Computed values

Li14Pt5B10C10 in No. 166 was studied in r²SCAN+D4, where its formation energy from the elements equals -0.5 eV/atom.

the silver telluride Ag2Te in No. 227 was studied in r²SCAN+rVV10, where its formation energy from the elements equals 0.1 eV/atom. When Ag2Te (monoclinic, P21/c) is measured, the formation enthalpy is -36 kJ/mol (298 K).